Computed values

Formula  Symmetry  System  Theory  Remark  Result
Cu  Fm-3m  cleavage through a sheet of interstitial He in the (111) plane, 4.52 He per nm² or 1 per 4 primitive cells of the plane, neutral cell, cut between atomic planes 2.06 Å apart  r²SCAN  the guests' form in the crystal is probably only metastable  cohesive stress at a rigid separation of 2.2 Å 2.38 GPa
Co  Fm$\bar{3}$m, No. 225  mode I cleavage on (100), cut between atomic planes 1.73 Å apart  PBEsol  -  cohesive stress at a rigid separation of 0.15 Å 18.5 GPa; cohesive stress at a rigid separation of 0.3 Å 30.1 GPa; cohesive stress at a rigid separation of 0.45 Å 36.5 GPa; cohesive stress at a rigid separation of 0.6 Å 38.9 GPa; cohesive stress at a rigid separation of 0.64 Å 39.0 GPa; cohesive stress at a rigid separation of 0.8 Å 37.7 GPa